First-principles data

crystal & symmetry & theory & bulk modulus [GPa] \\
\hline
CaAl2ZrO6 (calcium aluminum zirconium oxide) & P4/mmm, #123 & rigid-ion Morse (force field) & 214 \\
V2Se8I & I422, #97 & PET-MAD-S 1.6 (machine-learned potential) & 21 \\
MgCu5S3Se3 & P3m1, #156 & PET-MAD-S 1.6 (machine-learned potential) & 76 \\
B2NP & P3m1, #156 & MACE-MPA-0 (machine-learned potential) & 187 \\
MnRu3 & Pmmm & MACE-MPA-0 (machine-learned potential) & 249 \\
LiGaO2 (lithium gallium oxide) & P4_12_12, #92 & GGA-PBEsol & 88 \\
cubic Laves phase LuAl2 & - & GGA-PBE & 84 \\
Pd6GeSi2 & P-62m, #189 & MACE-MPA-0 (machine-learned potential) & 166 \\